Calculated properties

When an O vacancy holding two H in amorphous InGaZnO4 (cooled at 270 K/ps) is calculated with HSE06 hybrid DFT (remark: a learned potential made the glass; not checked against measurements; a larger cell would probably lower r2SCAN's barrier at some sites), the standard deviation over sites of the lowest single-hop barrier (charge 0, from two H on metals to H2) is 0.23 eV.